When the reaction GeH3* → GeH2* + H* (decomposition of an adsorbed fragment; the group's H moves to a surface Si atom that is three or more bonds from its site, and its Ge atom bonds to a surface Si atom that is bonded to its site) at the two atoms of one dimer (Si-GeH3 and Si-H) on otherwise clean Si(001)-2×1 under −1.5% in-plane strain (2.29 nm² cell) is calculated with transition-state theory on RPBE//r²SCAN+rVV10 (remark: r2SCAN+rVV10 missed its lab check on barriers; a bare dimer is flat rather than buckled in some state; a lower path may exist; its electronic state is in doubt; other bonds change too; the path was followed in a higher electronic state), the log10 of the rate constant in s⁻¹ at 400 °C is 5.8, the log10 of the rate constant in s⁻¹ at 600 °C is 7.3, the log10 of the rate constant in s⁻¹ at 800 °C is 8.2 and the log10 of the rate constant in s⁻¹ at 1000 °C is 8.9.